Within GGA-PBE, GeSi4C5 (P3m1) (on the lattice of SnSi4C5) is found to have a calculated smallest valence-to-conduction band gap at the same k-point of 3.120 eV.
Within HSE, Hf3TiS8 (P2/m) (+1.5% biaxial strain in the (001) plane) is found to have a calculated smallest valence-to-conduction band gap at the same k-point of 1.136 eV.
Within PBE0@PBE, InY2AlN4 (P3m1) is found to have a calculated smallest valence-to-conduction band gap at the same k-point of 2.722 eV.
Within HSE, SnSi3O8 (C2/m) is found to have a calculated smallest valence-to-conduction band gap at the same k-point of 5.425 eV.